First-principles data

TiCoNiCu (110) [P4mm, No. 99], 8.4 Å film | r2SCAN | electronic density of states near the Fermi level (within about 0.2 eV) 0.607 states/eV per atom | spin polarization near the Fermi level -33.51 % | largest local spin magnetic moment μ_spin 1.254 μB
NiNbP2 [P63/mmc], (10-10) surface, 11.6 Å film | PBEsol | electronic density of states near the Fermi level (within about 0.2 eV) 0.581 states/eV per atom
SrMg2Zn2In2 [R-3m] | PBEsol | electronic density of states near the Fermi level (within about 0.2 eV) 0.306 states/eV per atom | polycrystalline shear modulus in the Voigt-Reuss-Hill approximation 31.86 GPa | polycrystalline Young's modulus (Hill) 77.00 GPa | elastic stiffness constant C11 104.9 GPa | elastic stiffness constant C12 31.95 GPa | elastic stiffness constant C13 16.32 GPa
Nb2CuSi2 [Immm, No. 71] | r2SCAN | electronic density of states near the Fermi level (within about 0.2 eV) 0.426 states/eV per atom
Ti4Ga5Sn (110) [P4/m, No. 83], 4.5 Å film | HSE06 | electronic density of states near the Fermi level (within about 0.2 eV) 0.623 states/eV per atom
TiTa6Nb2 (0001) [P-3m1, No. 164], 17.0 Å film | BEEF-vdW | electronic density of states near the Fermi level (within about 0.2 eV) 1.575 states/eV per atom
L12 VPd3 (111), 8.9 Å film | HSE06 | electronic density of states near the Fermi level (within about 0.2 eV) 0.399 states/eV per atom | spin polarization near the Fermi level 16.01 % | largest local spin magnetic moment μ_spin 2.306 μB
FeNi2, slab cut parallel to the (001) plane, about 9 Å thick | r2SCAN | electronic density of states near the Fermi level (within about 0.2 eV) 0.640 states/eV per atom | spin polarization near the Fermi level -57.25 % | largest local spin magnetic moment μ_spin 3.303 μB
Ti4Nb2Mo, (001) film, about 12 Å thick ({11-20} on the underlying hexagonal axes), with Ta for the outermost Nb | PBEsol | electronic density of states near the Fermi level (within about 0.2 eV) 1.433 states/eV per atom
MgYAu2 (110) [P4/mmm, No. 123], 7.2 Å film | WC | electronic density of states near the Fermi level (within about 0.2 eV) 0.583 states/eV per atom
Ti2FePt (110) [P4/mmm, No. 123], 6.0 Å film | HSE06 | electronic density of states near the Fermi level (within about 0.2 eV) 0.474 states/eV per atom
Ca3IrIn3Ge2 [P-62m, No. 189] | SCAN+rVV10 | electronic density of states near the Fermi level (within about 0.2 eV) 0.597 states/eV per atom
Pt5Ni4 [C2/m, No. 12] | HISS | electronic density of states near the Fermi level (within about 0.2 eV) 0.302 states/eV per atom | spin polarization near the Fermi level -30.15 % | largest local spin magnetic moment μ_spin 1.476 μB
IrCo2Pt (11-20) [R-3m, No. 166], 13.2 Å film | PBEsol | electronic density of states near the Fermi level (within about 0.2 eV) 1.433 states/eV per atom | spin polarization near the Fermi level -19.35 % | largest local spin magnetic moment μ_spin 1.923 μB
CoPt, slab cut parallel to the (001) plane, about 7 Å thick, with Ni for the outermost Pt | HSE06 | electronic density of states near the Fermi level (within about 0.2 eV) 0.293 states/eV per atom | spin polarization near the Fermi level -31.71 % | largest local spin magnetic moment μ_spin 2.219 μB
VW2Cr3 [P4/mmm, No. 123] | OFR2 | electronic density of states near the Fermi level (within about 0.2 eV) 0.598 states/eV per atom